ordered ScGa$_{0.5}$Al$_{0.5}$O$_3$ (Cm, #8) by LAK => calculated band gap 4.94 eV
InGa2P3 (R3), at 1.5 GPa by revPBE => calculated band gap 0.88 eV
Sr2SnTiO6 (I4/m), -0.5% biaxial strain in the (100) plane by GLLB-SC => calculated band gap 5.39 eV
In$_4$GaAlP$_6$ (Cm, #8) by DFT-HSE06 => calculated band gap 1.91 eV
Pb5S4Se (C2/m), +3% biaxial strain in the (001) plane by DFT-r2SCAN => calculated band gap 0.45 eV
GeSi2O6 (C222), -1.5% biaxial strain in the (001) plane by DFT-HSE06 => calculated band gap 6.55 eV
K$_2$Zn$_3$P$_2$I$_2$ (Ima2, #46), at the lattice parameters of K$_2$Zn$_3$P$_2$Br$_2$ by DFT-PBE => calculated band gap 2.18 eV
CaZrC4 (P-1), +2.4% biaxial strain in the (001) plane by DFT (LDA) => calculated band gap 0.00 eV
CaZnO$_2$ (P3m1, #156) by WC => calculated band gap 1.49 eV
Li$_4$PCl (R$\bar{3}$m, #166), (0001) in-plane biaxial strain of -4.5%, no out-of-plane cell relaxation by HSE06@PBE => calculated band gap 1.39 eV
TaIrCo$_2$ (P4/mmm, #123) by LDA (VWN) => calculated band gap 0.00 eV
cubic SrF$_2$ by GW (G0W0 from PBE) => calculated band gap 10.20 eV
tetragonal rutile SnO$_2$ by DFT-HSE06 => calculated band gap 2.27 eV; vs measured: band gap 3.6 eV (tetragonal)
MgPtMnO$_4$ (Imma, #74), FM ordering by DFT-PBEsol => calculated band gap 0.00 eV
HfSiC$_2$ (P6$_3$mc, #186) by HSE06@PBE => calculated band gap 1.88 eV
Li3As (P6/mmm) by HSE06@PBE => calculated band gap 1.47 eV
ordered Hg$_{0.5}$Zn$_{0.5}$S (R3m, #160), 6 GPa by HSE06@PBE => calculated band gap 1.48 eV
Co$_2$Ag$_3$Cu (P2/m, #10), 3 GPa by DFT-PBE => calculated band gap 0.00 eV
ordered Ge$_{1.5}$Si$_{1.5}$N$_4$ (C2, #5), (010)-plane biaxial strain: -2% by PBE0@PBE => calculated band gap 5.32 eV
Ca2FeMoO6 (P21/c) by DFT-PBE (remark: doubtful) => calculated band gap 0.22 eV
BaAl$_2$SnO$_6$ (P4/mmm, #123) by r²SCAN+rVV10 => calculated band gap 0.00 eV
α-Sr3P2O8 (R-3m) by PBE0@PBE => calculated band gap 8.57 eV
ordered Ba$_{0.5}$Ca$_{0.5}$ZrO$_3$ (P4/mmm, #123) by DFT-r2SCAN => calculated band gap 3.88 eV
ordered Sn$_{0.5}$Ge$_{0.5}$O$_2$ (Pmn2$_1$, #31), under uniaxial strain of -2% in the [100] direction by PW91 => calculated band gap 0.94 eV